{"compound": "witherite (BaCO3)", "space_group": "Pnma", "system": "start: r²SCAN", "method": "G0W0@r2SCAN", "minimum direct gap minus fundamental gap from G0W0 on top of r2SCAN [eV]": 0.00}